Calculations on the reaction Si-CH3 + CH3OH → Si-OCH3 + CH4 of one molecule with one Si-CH3 bond in Si<sub>40</sub>C<sub>44</sub>H<sub>60</sub> model of a-SiC:H at 42 at% H (one 1.89 Å bond taken as typical, Si (attacked, 4 C neighbours) and C (leaving, 3 H and 1 Si neighbours at 111°, 111° and 112° to the bond), molecule at the site, pre-reaction) with r2SCAN+rVV10 (remark: the glass is a bond-switching model) yield a Bader charge on the attacked Si atom of 2.73 e, a q<sub>Bader</sub>(leaving C) of -0.77 e, a Bader charge of the molecule-derived O of -1.18 e and a Bader charge on the transferred H atom of 0.60 e.
Calculations on the silicon vacancy on the silicon-terminated (101) face of LaSi<sub>2</sub> in the ThSi<sub>2</sub> structure (lowest-energy displacement pattern found for the top atoms in the termination's own unit cell) with DFT (PBEsol) (remark: the same calculation in r2SCAN missed its lab check on pure metals' adatoms; a lower path may exist; this form of the face wouldn't be stable in equilibrium) yield a migration barrier across [010] of 1.64 eV and an E<sub>a</sub> of diffusion ⊥ [010], formation energy included, stoichiometric crystal at 300 °C of 1.91 eV.
With r2SCAN+rVV10, we obtain for the etch step (*O)3Si(OCH3) + H2O(g) → (*O)3Si(OH) + CH3OH(g) (H2O replacing OCH3) on α-cristobalite SiO<sub>2</sub>(101) surface with 4.9 OCH<sub>3</sub> groups per nm² (1.63 nm² surface cell) a zero-point energy correction to the barrier relative to the adsorbed reactant of -0.05 eV, a zero-point vibrational energy (ZPVE) contribution to the transition state energy relative to isolated reactants of 0.04 eV, a ZPE(adsorbed reactant state) − ZPE(separated reactants) of 0.08 eV and a ΔE<sub>ZPE</sub> (separated reactants → separated products) of 0.03 eV.
Calculations on Rh interstitial in a-Al<sub>2</sub>SiO<sub>5</sub> (mean of per-cell minimum-energy sites) with HSE06 on r2SCAN geometries (remark: not checked against measurements; a learned potential made the glass) yield a (2+/3+) thermodynamic transition level above the valence band edge of 0.80 eV, a (+/2+) thermodynamic transition level above the valence band edge of 2.07 eV, a (0/+) thermodynamic transition level above the valence band edge of 3.42 eV and a (-/0) thermodynamic transition level above the valence band edge of 3.89 eV.
With r2SCAN meta-GGA, we obtain for an O atom (of a hydroxyl; neighbours Ga at 1.85 Å (which has 4 O), Zn at 2.00 Å (4 O); H at 0.974 Å; 0.97 Å from the defect) at interstitial H (charge +1; as a hydroxyl; nearest metals Ga at 2.4 Å, Zn at 2.5 Å, Ga at 3.2 Å, Ga at 3.3 Å and In at 3.4 Å) in a-InGaZnO<sub>4</sub> obtained at a quenching rate of 270 K ps⁻¹ (remark: such values missed their lab check; a learned potential made the glass) a ¹⁷O C_Q of -6.34 MHz and a quadrupole asymmetry parameter η of 0.55.
With G0W0@ωB97X-D3(BJ)//ωB97X-D3(BJ), we obtain for gaseous ZrCl2(NEtMe) (name: dichloro(ethylmethylamido)zirconium) (remark: not checked against measurements) an E<sub>B</sub> of occupied level 7 (numbered from the HOMO, degenerate levels grouped) of 12.7 eV, an E<sub>B</sub> of occupied level 8 (numbered from the HOMO, degenerate levels grouped) of 13.2 eV, an E<sub>B</sub> of occupied level 9 (numbered from the HOMO, degenerate levels grouped) of 13.2 eV, an E<sub>B</sub> of occupied level 10 (numbered from the HOMO, degenerate levels grouped) of 14.0 eV, an E<sub>B</sub> of occupied level 11 (numbered from the HOMO, degenerate levels grouped) of 15.1 eV and an E<sub>B</sub> of occupied level 12 (numbered from the HOMO, degenerate levels grouped) of 15.8 eV.
With rev-vdW-DF2, we obtain for atomic N on the Si/Ti-terminated TiSi(210) surface (axes b < c < a, the most weakly bound atom of an adsorbed layer of 5.1 N atoms/nm² (5 per cell), with the others left on the surface, most stable site) a maximum displacement d<sub>max</sub> of any host atom in response to all N in the supercell of 1.00 Å and a total host strain energy E<sub>strain</sub> from all N atoms in the cell of 3.01 eV.
Calculations on pentatitanium trisilicide in P6<sub>3</sub>/mcm, no. 193 (Mn<sub>5</sub>Si<sub>3</sub> prototype, [2-1-10] tensile loading, all other stresses zero) with RPBE (remark: not checked against measurements) yield an engineering tensile strain at peak stress of 20 %.